Formula & Space group & Case & Theory & Remark & Result \\
\hline
neutral He atom interacting with a neutral Ru atom in vacuum & - & lowest potential curve found, separated-atom asymptote set to zero & scalar-relativistic r2SCAN & not checked against measurements & pair interaction energy at an interatomic distance of 0.07 Å 10363.5 eV; pair interaction energy at an interatomic distance of 0.1 Å 6035.4 eV; pair interaction energy at an interatomic distance of 0.125 Å 4168.4 eV; pair interaction energy at an interatomic distance of 0.15 Å 3019.1 eV; pair interaction energy at an interatomic distance of 0.2 Å 1766.6 eV; pair interaction energy at an interatomic distance of 0.25 Å 1148.2 eV \\
reactant complex of the gas-phase oxidative addition RhCp + SiH2Cl2 → RhH(SiHCl2)Cp & - & triplet state & ωB97M-V//ωB97X-D3(BJ) & not checked against measurements & relative enthalpy at 298 K (vs. separated reactants) -55.8 kJ mol⁻¹ \\
gas-phase dissociative electron attachment e⁻ + GeCl(OMe) → Ge(OMe) + Cl⁻ & - & - & B2GP-PLYP-D3(BJ)//ωB97X-D3(BJ) & not checked against measurements & thermochemical threshold at 0 K 0.77 eV \\
α-quartz silica & P3_221, no. 154 & interstitial silicon, ground-state configuration in each charge state & DFT (r2SCAN) & a doubtful state; depends on the cell's size; not checked against measurements & relaxation volume in charge state +4 with the Fermi level at the valence band maximum 4.0 Å^3; relaxation volume ΔV_rel of the +4 charge state, Fermi energy at the conduction band edge 63.7 Å^3; dE_f/dε_∥ ((001) biaxial strain, tension positive, charge state +4, EF = E_VBM) -10 meV/%; strain derivative of the defect formation energy for uniaxial stress along [100] (tensile strain positive), charge state +4, EF at the VBM, minimum over defect orientations -30 meV/%; max ∂E_form/∂ε for [100] uniaxial stress, tension positive, maximum taken over orientations, charge state q = +4, εF = VBM 41 meV/% \\
bixbyite indium oxide & Ia-3, no. 206 & defect pair of a vacant indium site and titanium at the indium position, charge -1, spin 1/2, on the In site with 6 O at a mean 2.18 Å and the In site with 6 O at a mean 2.19 Å, about C1 symmetry, nucleus: In with 6 O at 2.16 to 2.20 Å, 2.2 Å from the atom with the most spin & DD-PBE0 on HSE06 geometries & this charge is never the stable one; the isotropic part lacks core polarization & ¹¹⁵In isotropic hyperfine constant -158 MHz; b(¹¹⁵In) (A∥ = a + 2b) -0.74 MHz \\
one Pb atom on a free-standing 1H-WS2 monolayer with a top-bottom S vacancy pair at the closest possible separation & - & - & HSE06+rVV10 on r2SCAN+rVV10 geometries & the same calculation in r2SCAN+rVV10 missed its lab check & adsorption energy at the most stable site, relative to the isolated atom (positive = bound) 2.99 eV; saddle-point energy for passing through, measured from the free-atom limit 1.95 eV; energy at the most stable site relative to an adatom on the pristine sheet -2.05 eV; energy at the top of the pass-through path measured from the adatom state on the pristine monolayer 2.90 eV \\
gas-phase OH⁺ formation via e⁻ + GeF2(OH) → GeF2 + OH⁺ + 2e⁻ & - & - & B2GP-PLYP-D3(BJ)//ωB97X-D3(BJ) & not checked against measurements & thermochemical threshold at 0 K 14.86 eV \\
amorphous In-Ga oxide (In:Ga = 1:2) & - & O atom (bonded to 1 In and 2 Ga; to 2 Ga without the defect; 2.81 Å from the defect) at an O vacancy (charge 0; the missing O was bonded to 2 In and 2 Ga; nearest metals Ga at 1.5 Å, In at 1.9 Å, In at 2.3 Å, Ga at 2.5 Å and Ga at 3.4 Å) & DFT (r2SCAN) & such values missed their lab check; a learned potential made the glass & ¹⁷O quadrupole coupling constant (C_Q) -4.43 MHz; asymmetry parameter of the nuclear quadrupole interaction 0.82 \\
O3 on hydroxylated β-Ga2O3(010) (5.8 terminal and 5.8 bridging OH per nm²) & - & molecular adsorption, coverage 0.73 nm⁻² & r2SCAN+rVV10 & not checked against measurements & adsorption energy E_ads (negative = exothermic) -0.57 eV \\
amorphous In-Ga-Zn oxide (In:Ga:Zn = 1:3:6) & - & Zn atom (bonded to 4 O; 3.05 Å from the defect) at an O vacancy holding one H (charge -1; as H on metal; the missing O was bonded to 1 Ga and 3 Zn; nearest metals Ga at 1.7 Å, Zn at 2.0 Å, Zn at 2.7 Å, Zn at 3.1 Å and Zn at 3.2 Å) & HSE06 on r2SCAN geometries & such values missed their lab check; a learned potential made the glass; it may ionize in a larger cell; metals trap two of the electrons, and in HSE06 such forms are almost never as stable as charge +1 & QCC C_Q for Zn-67 25.0 MHz \\
Al diffusion along the Σ17 (410)[001] symmetric tilt grain boundary in fcc Cu & - & - & RPBE & the same calculation in r2SCAN missed its lab check & ΔE_sub of Al relative to the most stable Al state there 0.00 eV; energy of the Al_Cu–V_Cu pair relative to the most stable Al state there 0.32 eV; relative energy of the Al interstitial or interstitialcy, referenced to the most stable Al state there 0.26 eV \\
clean Mo(110) & - & GaCl3 adsorbed on a full inhibitor layer of aniline (bound by aniline → C6H6N* + ½ H2; 2.6 per nm²), supercell area of 1.54 nm² & r2SCAN+rVV10 & not checked against measurements & molecular ΔE_ads (negative for binding) -1.56 eV \\
a-InGaZnO (In:Ga:Zn = 4:2:3) & - & O atom (bonded to 1 In and 2 Zn at 1.92 to 2.09 Å), pristine, quenched model 3 & HSE06 on r2SCAN geometries & such values missed their lab check; a learned potential made the glass & ¹⁷O quadrupole coupling constant (C_Q) 5.02 MHz \\
pristine GaN(10-10) after adsorption of 6.1 HCl/nm² & - & cell area 0.99 nm² & rev-vdW-DF2//r2SCAN+rVV10 & - & vacuum level offset between the modified and unmodified surfaces (modified minus unmodified), referenced to the bulk-like region of the slab 1.50 eV \\
hexafluoroacetylacetone (enol) adsorbed on a free monolayer of MoS2, with one top S in 16 missing & - & molecular adsorption, coverage 0.72 nm⁻² & RPBE-D3//r2SCAN+rVV10 & not checked against measurements & adsorption energy E_ads (negative = exothermic) -0.48 eV \\
Pca2₁ Hf0.5Zr0.5O2 with 3.12% Sr on cation sites, compensated by vacancies on 1.56% of O sites & - & biaxially strained (+1%) (111) film, one Zr16Hf15SrO63 special quasi-random supercell, monodomain state, direction 1 the long axis and direction 3 the polar axis, with P measured from fluorite & DFT-LDA & not checked against measurements & effective piezoelectric coefficient d33,f of a clamped film along the film normal -1.40 pm/V \\
clean W(110) & - & ordered monolayer of the alcohol C4H10O (R-OH → RO* + ½ H2, R = butyl), areal density 3.54 nm⁻², 1-molecule supercell & optB88-vdW on rev-vdW-DF2 geometries & not checked against measurements & reaction energy per molecule relative to the uncoated surface and gas-phase molecules (negative = favorable) -2.04 eV \\
amorphous Si3N4 surface with 4.3 F/nm² and 4.3 NH/nm² & - & etch step (*N)SiF3 + FNO(g) → *N(NO) + SiF4(g) (FNO breaking the last Si-N back bond; once the site has reacted with 2 HF), scission of the 1.67 Å bond at the Si with starting bonds Si-F 1.57, 1.58, 1.58 Å and Si-N 1.67 Å, in-plane cell area 1.16 nm² & transition-state theory on RPBE//r2SCAN+rVV10 & r2SCAN+rVV10 missed its lab check on barriers; a lower path may exist; its edge-sharing tetrahedra may be unusually reactive; one patch of a glass that a learned potential made; one site of one small amorphous model; the surface is metastable, as it has a lower form & log10 of the reaction rate per free site in s⁻¹ from the gas phase at 1 Torr and 25 °C -12.7; log10 of the reaction rate per free site in s⁻¹ from the gas phase at 1 Torr and 250 °C -6.9; log10 of the reaction rate per free site in s⁻¹ from the gas phase at 1 Torr and 600 °C -3.7 \\
gas-phase dissociation TiCl4(OMe2) → TiCl3(OMe2) + Cl & - & - & ωB97M-V//ωB97X-D3(BJ) & not checked against measurements & bond dissociation energy at 0 K 2.83 eV \\
Si(111) surface with each topmost Si atom bonded to one H atom & - & etch step (*Si)3Si(OH) + H2O(g) + H2O(g) → (*Si)2Si(OH)2 + *SiH + H2O(g) (H2O breaking the Si-Si back bond, with a second H2O as the proton's relay), in-plane cell area of 1.15 nm² & HSE06-D3(BJ)//r2SCAN+rVV10 with a ωB97M-V cluster correction & r2SCAN+rVV10 missed its lab check on barriers & barrier height ΔE‡ above the adsorbed pre-reaction complex 2.66 eV; relative TS energy (separated reactants = 0) 1.86 eV; reverse activation barrier with respect to the adsorbed final state 2.21 eV \\
gas-phase reaction Cu(hfac)(vtms) → Cu(vtms) + hfac & - & hfac: hexafluoroacetylacetonato, vtms: vinyltrimethylsilane & a collision-limit estimate on ωB97M-V//PBE0-D3(BJ) & not checked against measurements & log10 of the upper limit to the high-pressure-limit rate constant (s⁻¹) at 200 °C -33.2; log10 of the upper limit to the high-pressure-limit rate constant (s⁻¹) at 300 °C -23.6; log10 of the upper limit to the high-pressure-limit rate constant (s⁻¹) at 400 °C -16.9 \\
gas-phase reaction SiH2(NEt2)2 → SiH(NEt2) + HNEt2 & - & - & PBE0-D3(BJ) & not checked against measurements & ΔrH(298 K) 208.2 kJ mol⁻¹; ΔS_rxn at 298 K and 1 bar 181 J/(mol K) \\
CuAu-I ordered InGaAs2 & P-4m2 & Mn on Ga's site, an ordered alloy, in its lowest form at each charge & DFT (r2SCAN) & not checked against measurements & minimum principal component of the elastic dipole tensor, charge state -1, Fermi level at the valence band maximum (positive for expansion) 0.8 eV; middle principal elastic dipole moment at charge -1, Fermi level at VBM (sign convention: positive expands the crystal) 0.8 eV; elastic dipole tensor, max. principal value (q = -1, EF at VBM, > 0 for expansion) 2.1 eV \\
the first transition state in the aqueous oxidation of the Si-H bond of Si(SiH3)(OH)2-H (a cluster model of silicon) by H2O2 & - & 3 further explicit waters, etchant at 1 mol/L, multistep oxidation; at this point: Si-O forms and H transfer & ωB97M-V/SMD//B3LYP-D4 & - & Wiberg index of the scissile Si–H bond to the leaving group 0.78; IAO partial charge of the central Si 1.23 e; IAO charge on the leaving H -0.27 e; Wiberg bond order of the Si–O bond being formed 0.34 \\